First-principles data

formula; symmetry; functional; density of Tm d states at the Fermi level [per eV per Tm atom]
TmMg3; P63/mmc; r²SCAN; 2.22